Calculated properties

At the RPBE//r²SCAN+rVV10 level, the reaction Al(OCH3)* + F* + Si(CH3)3(OCH3)(g) → Al(OCH3)2* + SiF(CH3)3(g) at a top Al atom (originally bonded to 2 O and 2 F) on amorphous Al2O3 with 7.2 F per nm² (1.11 nm² cell) (remark: not checked against measurements; one patch of a glass that a learned potential made; the surface is metastable, as it has a lower form) shows a ligand uptake energy (negative = exothermic) of -0.34 eV.
According to r²SCAN+rVV10, the reaction ZrI2* + F* + HI(g) → ZrI3* + HF(g) at a top Zr atom (originally bonded to 6 F) on β-ZrF4(100) (1.54 nm² cell) (remark: not checked against measurements) has a ligand uptake energy (negative = exothermic) of 1.34 eV.
According to HSE06-D3(BJ)//r²SCAN+rVV10, the reaction AlH2* + F* + H2(g) → AlH3* + HF(g) at a top Al atom (originally bonded to 5 F) on amorphous-phase AlF3 (A = 1.39 nm² per surface cell) (remark: not checked against measurements; a state may be metastable; one site of one small amorphous model) has a ligand uptake energy (negative = exothermic) of 2.09 eV.
At the HSE06-D3(BJ)//r²SCAN+rVV10 level, the reaction Hf(hfac)* + F* + Hhfac(g) → Hf(hfac)2* + HF(g) at a top Hf atom (originally bonded to 5 F and 1 O) on am-HfO2 with 6.7 F per nm² of surface (A = 1.19 nm² per surface cell) (remark: not checked against measurements; a state may be metastable; crowded by its periodic images; one patch of a glass that a learned potential made; the surface is metastable, as it has a lower form) shows a ligand uptake energy (negative = exothermic) of -0.14 eV.